Calculated properties

a-Sc₀.₉P₀.₁O₁.₆ on a GaN substrate | r²SCAN with hybrid band edges (remark: a learned potential made the glass; this method failed a lab check: barrier for electrons) | electron barrier 2.111 eV